DFT results

We ran r2SCAN meta-GGA on Rb2IrH7 (C2/c, No. 15) and found that its electron effective mass along a direction 6° from [10−1] is 0.80 m₀, its conduction-band effective mass along b is 1.2 m₀ and its electron effective mass along a direction 9° from [101] is 1.3 m₀.
When AlNbO4 (C2/m, No. 12) is calculated with r2SCAN meta-GGA, the conduction-band effective mass along b is 1.1 m₀, the electron effective mass along a direction 10° from [100] is 2.4 m₀ and the conduction-band effective mass at 10° from the normal to the (001) plane is 9.9 m₀.
We ran r2SCAN+rVV10 on CdGaAlTeS3 (P1, No. 1) and found that its electron effective mass along a direction 12° from [10−1] is 0.23 m₀, its electron effective mass along a direction 17° from [1−10] is 0.25 m₀ and its electron effective mass along a direction 14° from [111] is 0.32 m₀.
When LiSnF5 (C2/c, No. 15) is calculated with r2SCAN meta-GGA, the m_e* at 3° from c is 0.69 m₀, the electron effective mass at 3° from the normal to the bc plane is 0.92 m₀ and the conduction-band effective mass along b is 0.94 m₀.
When Li2SrMnCl8 (P-1) is calculated with r2SCAN+U+rVV10, the electron effective mass along a direction 17° from [100] is 6.2 m₀, the electron effective mass along a direction 24° from [1−11] is 21 m₀ and the electron effective mass along a direction 13° from [1−1−1] is 44 m₀.
When CaLaAlO4 (I4mm, No. 107) is calculated with r2SCAN meta-GGA, the ab-plane effective electron mass is 0.59 m₀ and the electron effective mass along [001] is 1.0 m₀.
When C2H5AgN2O5 (P2_1, No. 4) is calculated with r2SCAN+rVV10, the electron effective mass at 3° from the normal to the bc plane is 1.8 m₀, the conduction-band effective mass along b is 2.0 m₀ and the m_e* at 3° from c is 4.7 m₀.
When Ba3ZnSi2 (P21/c) is calculated with r2SCAN meta-GGA, the electron effective mass at 6° from the normal to the bc plane is 2.2 m₀, the conduction-band effective mass along b is 2.4 m₀ and the m_e* at 6° from c is 2.7 m₀.
We ran r2SCAN meta-GGA on Pb6B10O21 (P-1, No. 2) and found that its electron effective mass along a direction 8° from [100] is 0.80 m₀, its electron effective mass at 8° from the normal to the ac plane is 1.5 m₀ and its conduction-band effective mass normal to the (001) plane is 28 m₀.
We ran r2SCAN meta-GGA on LiAgGeF6 (P-31c, No. 163) and found that its ab-plane effective electron mass is 0.61 m₀ and its electron effective mass along [001] is 0.55 m₀.
When AgGaGeSe4 (I-4) is calculated with r2SCAN+rVV10, the ab-plane effective electron mass is 0.17 m₀ and the electron effective mass along [001] is 0.27 m₀.
When C14H10N2NiO4S4 (P-1) is calculated with r2SCAN+rVV10, the electron effective mass along a direction 11° from [11−1] is 0.62 m₀, the electron effective mass along a direction 11° from [1−1−1] is 1.8 m₀ and the electron effective mass along a direction 14° from [1−11] is 7.5 m₀.
When KLi2TlF6 (R3, No. 146) is calculated with r2SCAN meta-GGA, the ab-plane effective electron mass is 0.81 m₀ and the electron effective mass along [001] is 0.83 m₀.
When Pa2Br5 (P2_1/m, No. 11) is calculated with r2SCAN+rVV10, the conduction-band effective mass along b is 6.8 m₀ and the electron effective mass at 3° from the normal to the bc plane is 41 m₀.
We ran r2SCAN+rVV10 on Tl3YSb2S6 (C2/m, No. 12) and found that its electron effective mass along [10−1] is 0.14 m₀, its electron effective mass along a direction 7° from [101] is 0.35 m₀ and its conduction-band effective mass along b is 0.37 m₀.
We ran r2SCAN+rVV10 on Tl3Nd2NpS6 (C2/m) and found that its m_e* along a is 0.69 m₀, its conduction-band effective mass along b is 0.73 m₀ and its conduction-band effective mass normal to the (001) plane is 6.4 m₀.
When Na2CoF4 (Pbam, No. 55) is calculated with r2SCAN+U, the electron effective mass along [001] is 13 m₀.
We ran r2SCAN meta-GGA on BiFeIO6 (P-31c) and found that its ab-plane effective electron mass is 3.6 m₀ and its electron effective mass along [001] is 4.3 m₀.
We ran r2SCAN+rVV10 on C9H14Br5Cu2N (P-1, No. 2) and found that its electron effective mass along a direction 4° from [1−1−1] is 7.0 m₀ and its electron effective mass along a direction 19° from [101] is 37 m₀.
We ran r2SCAN meta-GGA on B8O (Cm, No. 8) and found that its conduction-band effective mass along b is 0.54 m₀, its m_e* at 3° from c is 1.9 m₀ and its electron effective mass at 3° from the normal to the bc plane is 2.8 m₀.
We ran r2SCAN+rVV10 on Tl2Cu2ThSe4 (C2/m, No. 12) and found that its conduction-band effective mass at 23° from the normal to the (001) plane is 0.46 m₀, its conduction-band effective mass along b is 0.59 m₀ and its electron effective mass along [10−1] is 0.98 m₀.
We ran r2SCAN+U on ErCoO3 (Pnma) and found that its electron effective mass along [001] is 0.99 m₀, its m_e* along a is 0.99 m₀ and its conduction-band effective mass along b is 17 m₀.
When C5H6O4Zn (P2/c, No. 13) is calculated with r2SCAN+rVV10, the conduction-band effective mass along b is 1.4 m₀, the electron effective mass along [001] is 7.4 m₀ and the effective electron mass along a* is 36 m₀.
We ran r2SCAN meta-GGA on SrCaZnP2 (Cmc21) and found that its m_e* along a is 0.16 m₀, its electron effective mass along [001] is 0.74 m₀ and its conduction-band effective mass along b is 1.1 m₀.
We ran r2SCAN+rVV10 on C12H12Cu3N8 (P-1, No. 2) and found that its conduction-band effective mass at 19° from the normal to the (001) plane is 37 m₀.
When C19H16O3 (P-1) is calculated with r2SCAN+rVV10, the electron effective mass at 12° from the normal to the bc plane is 4.1 m₀ and the conduction-band effective mass at 3° to the b direction is 7.0 m₀.
We ran r2SCAN meta-GGA on Rb2RhTe3O12 (R-3m, No. 166) and found that its ab-plane effective electron mass is 21 m₀ and its electron effective mass along [001] is 4.4 m₀.
We ran r2SCAN meta-GGA on HgCr(SeO4)2 (C2/m, No. 12) and found that its electron effective mass along a direction 8° from [101] is 1.8 m₀, its electron effective mass along a direction 5° from [10−1] is 4.5 m₀ and its conduction-band effective mass along b is 4.8 m₀.
We ran r2SCAN+rVV10 on Tl3Bi2ScS6 (C2/m, No. 12) and found that its electron effective mass along a direction 9° from [101] is 0.27 m₀, its conduction-band effective mass along b is 0.29 m₀ and its electron effective mass along a direction 16° from [10−1] is 0.34 m₀.
We ran r2SCAN meta-GGA on LiCdBO3 (P-1) and found that its electron effective mass along a direction 10° from [1−1−1] is 0.46 m₀, its electron effective mass along a direction 3° from [100] is 0.48 m₀ and its electron effective mass along a direction 5° from [01−1] is 0.54 m₀.
We ran r2SCAN+U on apatite-type Ba5Mn3O12F and found that its ab-plane effective electron mass is 19 m₀ and its electron effective mass along [001] is 8.3 m₀.
We ran r2SCAN+rVV10 on TmAgTe2 (P-42_1m, No. 113) and found that its ab-plane effective electron mass is 0.93 m₀ and its electron effective mass along [001] is 0.27 m₀.